DFT results

Within mBEEF, a rhombohedral LaFe2Si(11-20) slab (space group #160) (5.9 Å film) is found to have a near-Fermi-level density of states (DOS, window half-width ≈ 0.2 eV) of 0.608 states/eV per atom, a spin polarization near the Fermi level of -6.98 % and a largest single-site spin moment (m_max) of 2.450 μ_B.

Within HISS, a tetragonal Y5Bi4Se(100) slab (space group #87) (4.8 Å film) is found to have a near-Fermi-level density of states (DOS, window half-width ≈ 0.2 eV) of 0.455 states/eV per atom.

a monoclinic Sc2NO(110) slab (space group #15) (9.5 Å film) was studied in r2SCAN+rVV10, where its near-Fermi-level density of states (DOS, window half-width ≈ 0.2 eV) equals 0.311 states/eV per atom.

a tetragonal RbCuFCl2(100) slab (space group #140) (3.6 Å film) was studied in r2SCAN+D4 (remark: doubtful: the k-mesh, or the interpolation on it, may be too coarse), where its near-Fermi-level density of states (DOS, window half-width ≈ 0.2 eV) equals 0.256 states/eV per atom.

a monoclinic Au6In3Sb2(001) slab (space group #14) (4.9 Å film) was studied in HSE06 (remark: doubtful: the cells may differ in a second way, such as a distortion that only some of them made, so their differences needn't come from the stated change), where its near-Fermi-level density of states (DOS, window half-width ≈ 0.2 eV) equals 0.192 states/eV per atom.

Within BEEF-vdW, a rhombohedral Fe2Co3(10-11) slab (space group #166) (6.4 Å film) (remark: not the ground state) is found to have a near-Fermi-level density of states (DOS, window half-width ≈ 0.2 eV) of 1.005 states/eV per atom, a spin polarization near the Fermi level of -71.47 % and a largest single-site spin moment (m_max) of 2.776 μ_B.

Within vdW-DF, tetragonal La5GaSe4 (space group #87) is found to have a near-Fermi-level density of states (DOS, window half-width ≈ 0.2 eV) of 0.484 states/eV per atom.

a hexagonal TaNiSi(10-10) slab (space group #189) (21.2 Å film) was studied in r²SCAN, where its near-Fermi-level density of states (DOS, window half-width ≈ 0.2 eV) equals 0.685 states/eV per atom.

Within HISS, trigonal HfCo2P2 (space group #164) is found to have a near-Fermi-level density of states (DOS, window half-width ≈ 0.2 eV) of 0.400 states/eV per atom.

Within HSE06, a trigonal RuCo3(10-10) slab (space group #164) (8.9 Å film) is found to have a near-Fermi-level density of states (DOS, window half-width ≈ 0.2 eV) of 0.378 states/eV per atom, a spin polarization near the Fermi level of -3.59 % and a largest single-site spin moment (m_max) of 2.144 μ_B.

Within MGGAC, a tetragonal FePdP(100) slab (space group #129) (5.4 Å film) is found to have a near-Fermi-level density of states (DOS, window half-width ≈ 0.2 eV) of 0.545 states/eV per atom, a spin polarization near the Fermi level of -1.45 % and a largest single-site spin moment (m_max) of 2.757 μ_B.

a monoclinic Sc6PAs5(010) slab (space group #12) (5.7 Å film) was studied in r²SCAN, where its near-Fermi-level density of states (DOS, window half-width ≈ 0.2 eV) equals 0.370 states/eV per atom.

A sheet of Ge2Te3 (space group R-3m) (1 layer) was studied in rev-vdW-DF2, where its near-Fermi-level density of states (DOS, window half-width ≈ 0.2 eV) equals 0.659 states/eV per atom.

an orthorhombic Ag7Al3(110) slab (space group #25) (9.4 Å film) was studied in HSE06, where its near-Fermi-level density of states (DOS, window half-width ≈ 0.2 eV) equals 0.260 states/eV per atom.

a monoclinic Mn2VS4(001) slab (space group #12) (15.6 Å film) was studied in r²SCAN, where its near-Fermi-level density of states (DOS, window half-width ≈ 0.2 eV) equals 0.430 states/eV per atom, its spin polarization near the Fermi level equals 99.93 % and its largest single-site spin moment (m_max) equals 4.159 μ_B.

Within r²SCAN, tetragonal CoPtNi2 (space group #99) is found to have a near-Fermi-level density of states (DOS, window half-width ≈ 0.2 eV) of 1.082 states/eV per atom, a mean Fermi speed of 3.271 10⁵ m/s, a spin polarization near the Fermi level of -70.34 % and a largest single-site spin moment (m_max) of 1.985 μ_B.